formula & space group & case & method & remark & result \\
\hline
Ba2CuZn4Ge3 & P-4m2, No. 115 & - & DFT-r2SCAN & - & ΔHf -0.36 eV/atom \\
CuGeAsTe & R3m, No. 160 & - & DFT-r2SCAN & - & V/N 24.5 Å³ per atom \\
Ca2ZrSiO6 & P4/mmm, No. 123 & 1 + 1 superlattice & rigid-ion Morse (force field) & - & isotropic shear modulus μ (Hill approximation) 108.5 GPa; VRH Young's modulus 274.9 GPa; Poisson's ratio from the Hill-averaged bulk and shear moduli 0.267; polycrystalline longitudinal elastic wave velocity vl 9.143 km/s; polycrystalline shear wave velocity 5.158 km/s; θD from elastic constants 745.6 K \\
Mn2Ga2Se5 & - & two-dimensional (2D) nanosheet & DFT-r2SCAN & not the ground state; doubtful: so small a gap may close between the k-points & calculated bandgap energy 0.03 eV \\
NbVRu3Ge2 & R3m, No. 160 & 1 + 1 superlattice & TM & doubtful: it includes the strain energy of another functional's geometry & ΔHf -0.46 eV/atom \\
Sc3Ru2Co & P4/mmm & - & DFT-PBEsol & - & DOS near EF (about ±0.4 eV) 0.819 states/eV per atom \\
NiO2 & - & two-dimensional (2D) nanosheet & DFT (LDA) & - & calculated bandgap energy 1.33 eV \\
FeB-type TiSi & Pnma, No. 62 & - & DFT-r2SCAN & - & V/N 14.8 Å³ per atom \\